Calculations on a (0001) slab in vacuum with 10 cation layers cleaved from bulk wurtzite ZnO (space group P6_3mc) (2×2, +1 O²⁻ on the positive face and −1 O²⁻ on the negative face, per 36 Å² cell) with r2SCAN+rVV10 (remark: not checked against measurements; the relaxation didn't fully converge) yield a CN_eff (cation layer 1 from the polarization's positive face) of 3.7, a CN_eff (cation layer 2 from the polarization's positive face) of 4.0, a CN_eff (cation layer 3 from the polarization's positive face) of 4.0, a CN_eff (cation layer 4 from the polarization's positive face) of 4.0, a CN_eff (cation layer 5 from the polarization's positive face) of 4.0 and a CN_eff (cation layer 6 from the polarization's positive face) of 4.0.